Simulation summary

## CrRbI3(100) (space group #12), 20.4 Å film
r²SCAN results
magnetic moment: 0.80 μB/atom

## TlRuTeO6 (space group #149)
HSE06 results
magnetic moment: 0.12 μB/atom

## NiCo2Ru3(11-20) (space group #156), 3.9 Å film
PBEsol results
magnetic moment: 0.74 μB/atom

## YFeIrSi2 (space group I-4m2), (100) surface, 4.0 Å film
r²SCAN results
magnetic moment: 0.55 μB/atom

## MnMg2IBr5 (space group #8)
SCAN+rVV10 results
magnetic moment: 0.56 μB/atom

## Cr2MnTeO8 (space group #65)
r²SCAN results
remark: not the ground state
magnetic moment: 0.75 μB/atom

## NbFe4Pt5 (space group P4/mmm), (110) surface, 7.7 Å film
PBEsol results
magnetic moment: 1.30 μB/atom

## Rh2MnSb(100) (space group #139), 8.2 Å film
r²SCAN+rVV10 results
magnetic moment: 1.15 μB/atom